DFT results

Na2Ga2OSe3 [C2], uniaxially strained by -1% along [010] | DFT-r2SCAN | maximum distance from Se to its first-shell neighbors 2.427 Å | mean strain normal to the load axis 0.430 %
MnFe2Al3 [P4/mmm], at 4 GPa | DFT-HSE06 | electronic DOS in a window of about ±0.2 eV centered on the Fermi energy 0.347 states/eV per atom | DOS spin polarization near EF -31.46 %
ordered Ba0.5Ca0.5Te [R3m] | DFT-r2SCAN (remark: without LO-TO splitting) | highest phonon wavenumber at q = 0 (without LO–TO splitting) 194 cm-1
ErSc3In2N6 [P3m1] | DFT-PBEsol | ΔHf -1.23 eV/atom
Ta2RhNiCu2Al2 [P-4m2] | DFT-PBEsol | electronic DOS in a window of about ±0.2 eV centered on the Fermi energy 0.346 states/eV per atom | modulus of rigidity (Hill average) 51.73 GPa | Young's modulus (Voigt–Reuss–Hill average) 142.9 GPa | elastic stiffness coefficient c11 301.1 GPa | elastic stiffness coefficient c12 109.5 GPa | elastic stiffness coefficient c13 187.7 GPa
Pb2ZnSSe2 [Imm2] | DFT-PBEsol | ΔHf -0.45 eV/atom
LuNi2B2C [I4/mmm], +0.5% uniaxial strain along [001] | DFT-HSE06 | electronic DOS in a window of about ±0.2 eV centered on the Fermi energy 0.397 states/eV per atom | strain energy Es 0.108 meV per atom | σ (uniaxial, tension positive) 0.929 GPa
K2Li2TiSe4 [C222], +2.25% shear strain between [100] and [001] | B3LYP | calculated energy band gap 3.08 eV